Crystal	System	Theory	Remark	E<sub>B</sub>(Ru 3d5/2) (E<sub>F</sub> = 0, calibrated to one experimental line) [eV]	Ruthenium 3d5/2 core-electron binding energy shift (ΔCEBE) from the same level in the substrate [eV]
Ru(0001), with a quarter layer of O in hcp hollows (2×2)	surface Ru atom (bonded to H and 9 Ru; 1.2 Å below the adsorbate-free surface's top heavy atom) beside reacted HI (split into I (on Ru) and H (on Ru)), coverage 0.99 per nm²	PBEsol ΔSCF on r²SCAN+rVV10 geometries	its lab check passed, but had no case like this; other products may be lower	279.50	-0.49